Simulation summary

Zr-Mo-Ru compound ZrMoRu (space group #107) / WC / density of states within about 0.2 eV of the Fermi level 1.011 states/eV per atom / mean Fermi velocity 3.264 10⁵ m/s
Fe-Co-Pd-Ni compound Fe2CoPd2Ni (space group #99) / LDA / density of states within about 0.2 eV of the Fermi level 1.090 states/eV per atom / spin polarisation near the Fermi level -71.78 % / largest spin moment on one atom 2.925 μB
Ta-Mo compound Ta2Mo3 (space group #166) / MS1 / density of states within about 0.2 eV of the Fermi level 0.469 states/eV per atom
Ti2Pt (space group I4/mmm) / GAM / density of states within about 0.2 eV of the Fermi level 0.622 states/eV per atom / mean Fermi velocity 4.495 10⁵ m/s / Drude plasma energy (mean over directions) 4.723 eV / Drude plasma energy (in the basal plane) 5.107 eV / Drude plasma energy (along c) 3.841 eV / resistivity times mean free path, ρλ (mean over directions) 10.84 10⁻¹⁶ Ω m²
Ti-W-Ru compound Ti4WRu3 (space group #123) / vdW-DF3-opt2 / density of states within about 0.2 eV of the Fermi level 0.556 states/eV per atom
D019 WCo3, uniaxial [0001] strain of -3% / r2SCAN / density of states within about 0.2 eV of the Fermi level 0.598 states/eV per atom / spin polarisation near the Fermi level 3.23 % / largest spin moment on one atom 0.515 μB / energy relative to the unstrained cell 11.79 meV/atom / uniaxial stress, positive in tension -11.23 GPa
MgAg2 (space group C2/c) / N12 / density of states within about 0.2 eV of the Fermi level 0.273 states/eV per atom
ZrV2CN2 (space group #44), at the lattice parameters of ZrNb2CN2 / PBEsol / density of states within about 0.2 eV of the Fermi level 0.730 states/eV per atom / Drude plasma energy (mean over directions) 4.190 eV / resistivity times mean free path, ρλ (mean over directions) 9.555 10⁻¹⁶ Ω m²
CuBiOTe (space group #129), uniaxial [100] strain of +1.5% / vdW-DF-cx / density of states within about 0.2 eV of the Fermi level 0.109 states/eV per atom
gallium indium arsenide (GaIn3As4) (space group #10), at 3 GPa / HSEsol / density of states within about 0.2 eV of the Fermi level 0.267 states/eV per atom
Cu-Ag compound Cu2Ag5 (space group #12), at the lattice parameters of Pt2Ag5 / HSEsol+SOC / density of states within about 0.2 eV of the Fermi level 0.225 states/eV per atom
Ti6CSb (space group #148) / vdW-DF-cx / density of states within about 0.2 eV of the Fermi level 0.708 states/eV per atom
tin tungsten oxide (SnWO5) (space group #38), at the lattice parameters of IrWO5 / LDA / density of states within about 0.2 eV of the Fermi level 0.111 states/eV per atom
Sn3SiGe4 (space group Cm), at 1 GPa / optB86b-vdW / density of states within about 0.2 eV of the Fermi level 0.105 states/eV per atom
Ta-Rh-Cu compound TaRhCu4 (space group #216) / LDA / density of states within about 0.2 eV of the Fermi level 0.319 states/eV per atom
tantalum selenide (Ta2Se) (space group #129), uniaxial [100] strain of +0.8% / optB88-vdW / density of states within about 0.2 eV of the Fermi level 0.663 states/eV per atom / energy relative to the unstrained cell 0.600 meV/atom / uniaxial stress, positive in tension 1.354 GPa
titanium vanadium carbide (Ti2V2C3) (space group #139) / MS-B86bl / density of states within about 0.2 eV of the Fermi level 0.602 states/eV per atom
Zr2Nb2CN (space group #156) / r2SCAN / density of states within about 0.2 eV of the Fermi level 0.632 states/eV per atom
Hf4AlB2Te (space group P-6m2), on the lattice of Hf4AlC2Te / TM / density of states within about 0.2 eV of the Fermi level 0.528 states/eV per atom
La-Sc-Al compound LaSc2Al3 (space group #123) / LDA / density of states within about 0.2 eV of the Fermi level 0.508 states/eV per atom
Si5C2Ge3 (space group R3m) / LDA / density of states within about 0.2 eV of the Fermi level 0.165 states/eV per atom
Co-Pt-Mn compound Co3PtMn4 (space group #229) / LDA / density of states within about 0.2 eV of the Fermi level 0.789 states/eV per atom / spin polarisation near the Fermi level 63.50 % / largest spin moment on one atom 2.866 μB
cesium rubidium gold fluoride (CsRbAuF6) (space group #8), +3% biaxial strain parallel to (010), zero out-of-plane strain / HSE06 (remark: doubtful: the average over energy may be far from the value at the Fermi level itself, and can even change the other way) / density of states within about 0.2 eV of the Fermi level 0.587 states/eV per atom
Ni3In2Se2 (space group R-3m), at 16 GPa / r2SCAN+SOC / density of states within about 0.2 eV of the Fermi level 0.445 states/eV per atom
Rh-Pd-Zn compound RhPdZn2 (space group #123) / rSCAN / density of states within about 0.2 eV of the Fermi level 0.221 states/eV per atom
hafnium niobium molybdenum carbide (HfNbMo2C4) (space group #65) / HSE06 / density of states within about 0.2 eV of the Fermi level 0.369 states/eV per atom
BaMnGa2Ge (space group P4/mmm) / AM05 / density of states within about 0.2 eV of the Fermi level 0.408 states/eV per atom
Nb-V-Zn compound Nb2VZn (space group #123) / HISS+SOC / density of states within about 0.2 eV of the Fermi level 0.651 states/eV per atom / mean Fermi velocity 3.608 10⁵ m/s
Mo-Ru-Cu compound Mo2RuCu (space group #99) / PBEsol / density of states within about 0.2 eV of the Fermi level 1.015 states/eV per atom / mean Fermi velocity 2.588 10⁵ m/s / shear modulus (Hill average) 63.03 GPa / Young's modulus (Hill average) 175.2 GPa / elastic constant C11 316.5 GPa / elastic constant C12 262.6 GPa
MnP-type palladium monosilicide, -3% biaxial strain parallel to (001), zero out-of-plane strain / PBEsol / density of states within about 0.2 eV of the Fermi level 0.266 states/eV per atom / energy relative to the unstrained cell 33.06 meV/atom / mean in-plane stress, positive in tension -13.10 GPa
vanadium telluride (V2Te) (space group #129) / r2SCAN+rVV10 / density of states within about 0.2 eV of the Fermi level 0.841 states/eV per atom
Rh-Cu-Al compound Rh2CuAl3 (space group #65) / r2SCAN-L / density of states within about 0.2 eV of the Fermi level 0.426 states/eV per atom